HSE06 gives Cl on O's site in LaTa3O9 [C2/m] (site 4i at 0.32 0 0.0) a transition level above valence band (+1/0) of 3.79 eV and a transition level below conduction band (+1/0) of 0.00 eV.